| Crystal | Case | Method | Remark | E_B(C 1s) (adsorbate-free surface E_vac = 0, calibrated to one experimental line) [eV] |
|---|---|---|---|---|
| a-SiO2 with OH coverage of 4.1 nm⁻² | C atom (in C2H2; bonded to H and C, and to O of the surface) of reacted C2H2 (inserted into a surface Si-O bond), surface coverage 0.69 nm⁻² | PBEsol ΔSCF on r2SCAN+rVV10 geometries | its lab check passed, but had no case like this; one small patch, and a learned potential made the glass; the surface is metastable, as it has a lower form; other products may be lower | 292.47 |